Computed values

formula & symmetry & functional & result \\
\hline
triclinic Cu7MnCr8O32 & P-1 & r2SCANh & largest atomic magnetic moment 4.08 μB; magnetic polarization J 0.21 T; E(lowest non-FM order) − E(FM) -1 meV per magnetic atom \\
hexagonal LiMnBO3 & P-6 & r2SCAN+U & ρ 3.32 g cm⁻³; energy relative to competing phases -23 meV atom⁻¹ \\